Q: What does harmonic transition-state theory on RPBE//rev-vdW-DF2 give for the reaction Al(CH3)2* + CuCl* → Al(CH3)2Cl* + Cu* on Cu(111) (remark: the path may rise further; only an estimate, as no saddle converged)?
A: The log10 of the reverse rate coefficient in s⁻¹ per surface site at 300 °C, for unit coverages of the reacting species is 12.5.

Q: What does B2GP-PLYP-D3(BJ)//ωB97X-D3(BJ) give for the gas-phase dissociative ionization e⁻ + PHMe → PH + CH3⁺ + 2 e⁻ (remark: not checked against measurements)?
A: The reaction threshold energy from thermochemistry at 0 K is 12.55 eV.

Task: estimate the DFT-LDA result for polar orthorhombic (Pca21) ZrO2 ((001) film at +3% biaxial strain, uniform polarization reversal with the polar and spacer layers swapping roles) (remark: not checked against measurements).
Answer: polarization reversal barrier 20.9 meV per formula unit and ½ΔP on switching, c-axis component 46.2 μC cm⁻²

Q: What does r²SCAN+rVV10 give for the reaction O-H* + O-Hf(NEt2)3* → (O)2Hf(NEt2)2* + HNEt2 (later ligand exchange; following O-H* + Hf(NEt2)4 → O-Hf(NEt2)3* + HNEt2; the grafted Hf is bonded to one O of the surface) on amorphous SiO2 surface bearing 4.1 OH groups per nm² (1.45 nm² cell) (remark: may be largely strain; one patch of a glass that a learned potential made)?
A: The bond distance of the new Hf-O bond in the product state is 1.97 angstrom.

Task: estimate the r²SCAN ΔSCF on r²SCAN+rVV10 geometries result for a C atom (in C8H24N4Ta; bonded to 3 H and N; one of 8 alike) of reacted Ta(NMe2)5 (split into C8H24N4Ta (on Mo) and C2H6N (on Mo)) on adsorbate-free Mo (110) facet (coverage 0.89 per nm²) (remark: not checked against measurements; other products may be lower).
Answer: initial-state part of the C 1s shift (relative to C bonded to 3 H and N in gaseous Ta(NMe2)5, after adding the adsorbate-free surface's work function) 1.33 eV

Q: What does DD-RSH-CAM give for a Mo-for-C substitution in 4H-SiC in P63mc (on the 2b site with 4 Si neighbours at a mean 1.88 Å) (remark: less sure for a partly filled d or f shell)?
A: The (0/−1) CTL above the VBM is 3.12 eV and the (0/−1) CTL below the CBM is 0.22 eV.

Q: What does r²SCAN give for an O atom (neighbours In at 2.05 Å (which has 5 O), In at 2.17 Å (5 O), In at 2.18 Å (6 O), In at 2.26 Å (6 O); 3.9 Å from the defect) at interstitial H (charge -1; as H on metal; nearest metals In at 1.8 Å, In at 1.9 Å, Ga at 3.1 Å, Ga at 3.3 Å and In at 3.3 Å) in amorphous InGaZnO_x (In/Ga/Zn molar ratio 10/1/1) (remark: not checked against measurements; a learned potential made the glass; usually not the lowest form at this charge; includes a lasting rearrangement of the glass; without the cell's charged background, about 0.2 eV higher per unit of positive charge; with the core hole its sign may differ)?
A: The ΔE_B(O 1s, initial state) with respect to the pristine-film O average is 0.20 eV and the initial-state contribution to the O 1s binding energy shift, referenced to the same atom with no defect present is -0.49 eV.

Q: What does GGA-PBEsol give for Ru_6 cluster on the clean distorted cubic TaN(100) surface (lowest form found, unreacted with the surface) (remark: the same calculation in r2SCAN+rVV10 missed its lab check; a larger cell may hold a lower, longer shape; a soft, vacancy-free slab, unlike the real crystal)?
A: The E_form per atom (vs. bulk metal) is 1.59 eV, the cohesive energy per atom of the adsorbed cluster, including its bonding to the surface, vs. free atoms (positive = bound) is 6.17 eV, the splitting energy into 4-atom + 2-atom adsorbed clusters is 1.60 eV and the splitting energy into 3-atom + 3-atom adsorbed clusters is 1.39 eV.

Q: What does r²SCAN+SOC + Boltzmann transport with a constant mean free path give for SrPtGe in P213 (r2SCAN structure) (remark: the same calculation in r2SCAN missed its lab check)?
A: The ordinary low-field Hall coefficient R_H at 295 K (negative for electrons) is 10.9 ×10⁻¹⁰ m³/C.

Q: What does HSE06 on r²SCAN geometries give for an O atom (neighbours Ga at 1.87 Å (which has 3 O), Zn at 2.00 Å (4 O), Zn at 2.04 Å (4 O), Zn at 2.36 Å (4 O); 2.7 Å from the defect) at an O vacancy holding one H (charge 0; as H on metal; the missing O was bonded to 1 Ga and 2 Zn; nearest metals Zn at 1.8 Å, Zn at 2.1 Å, Zn at 2.7 Å, Zn at 2.8 Å and Ga at 2.8 Å) in non-crystalline Ga-Zn oxide of metal composition Ga:Zn = 1:5 (remark: a learned potential made the glass; the structure isn't a minimum in HSE06; this form is never the stable one in HSE06)?
A: The s-like net spin within the atom's PAW radius is 0.010 electrons and the p component of the local spin magnetization in the PAW sphere is 0.113 electrons.

Q: What does ωB97M-V/SMD//B3LYP-D4 give for the aqueous cleavage of the Ge-O bond of GeH(GeH3)2-OH (a cluster model of germanium) by F⁻ (3 further explicit waters, etchant at 1 mol/L, associative path) (remark: this method missed its lab check; in ωB97M-V/SMD it lies below a neighboring minimum, so is no barrier from that side)?
A: The ΔG of TS2 vs. separated reactants (H transfer, 25 °C) is 72.4 kJ mol⁻¹.

Q: What does rev-vdW-DF2 give for the band of the antisymmetric C-H stretch of CH2 bonded to two C (mixed with the antisymmetric C-H stretch of CH2 bonded to C and Si; one mode per cell) at the reacting site after the step Si-H* + Si(nPr)(OMe)3 → Si-Si(nPr)(OMe)2* + MeOH on H-terminated Si(100)-(2×1) (one H per dimer atom) (1.2 nm² cell) (remark: not checked against measurements; the product may have lower forms)?
A: The surface-normal component of the infrared intensity per cell is 1.4 km/mol.

Q: What does rev-vdW-DF2 give for the dissociation of adsorbed RuH2(PF3)2 into adsorbed RuH2(PF3) and PF3 on the Al-terminated RuAl(100) surface precovered with 7.4 aluminum atoms per nm² (1.07 nm² cell)?
A: The d_TS(Ru-P), breaking bond is 2.94 angstrom, the modulus of the imaginary harmonic frequency of the transition structure on a rigid slab is 53 cm⁻¹, the net QTAIM charge on the adsorbate in the transition state is -3.06 e and the ZPE correction to the forward barrier is -0.05 eV.

Q: What does r²SCAN with semicore states give for a Zn atom (bonded to 5 O at 1.95 to 2.19 Å) in amorphous InGaZnO4 of low density (5.53 g/cm³) (defect-free, quenched sample 2) (remark: such values missed their lab check; a learned potential made the glass)?
A: The nuclear quadrupole coupling constant C_Q of ⁶⁷Zn is -19.7 MHz.

Task: estimate the ωB97M-V//ωB97X-D3(BJ) result for the gas-phase dissociative ionization e⁻ + WF5(NEt2) → WF4(NEt2) + F⁺ + 2 e⁻ (remark: not checked against measurements).
Answer: reaction threshold energy from thermochemistry at 0 K 21.78 eV

Task: estimate the PBE0-D3(BJ) on r²SCAN+rVV10 geometries result for the reaction Ta-N + H2O → Ta-OH + H-N of one molecule with one Ta-N bond in a-Ta3N5 (at one 2.06 Å bond picked for a low transition state, with the attacked Ta bonded to 6 N, and the leaving N to 3 Ta at angles of 103° and 119° to the bond) (remark: the same calculation in r2SCAN+rVV10 missed its lab check on reaction energies; a learned potential made the glass; other bonds change too; the search is unsure in glasses with a metal; the attacked bond doesn't fully break).
Answer: ΔE_r with respect to the isolated gas molecule and the empty glass host (exothermic if < 0) -0.84 eV